formula  system  theory  remark  ligand-uptake reaction energy [eV]
amorphous HfO₂ with 6.7 F/nm²  reaction Hf* + F* + Si(CH3)3(OCH3)(g) → Hf(OCH3)* + SiF(CH3)3(g) at a top Hf atom (originally bonded to 5 F and 1 O), 1.19 nm² surface cell  r²SCAN+rVV10  not checked against measurements; one patch of a glass that a learned potential made; the surface is metastable, as it has a lower form  -0.50
clean (0001)-oriented α-Al₂O₃ slab  reaction AlCl3* + CO(g) → AlCl3(CO)* at a top Al atom (originally bonded to 3 O), 1.37 nm² surface cell  HSE06-D3(BJ)//r²SCAN+rVV10  not checked against measurements; a state may be metastable  2.34